First-principles data

With r²SCAN on a learned potential's paths, we obtain for magnesium vacancy migration in SnGa2MgN4 [I-42m] (ion charge: 2, path: the easiest) a migration barrier of 4.13 eV. With r²SCAN+rVV10, we obtain for a statistically disordered mixed crystal of Cd0.886Mg0.114Se [F-43m] a mean nearest neighbour distances (Cd–Se) of 2.64 Å and a mean nearest neighbour distances (Mg–Se) of 2.57 Å.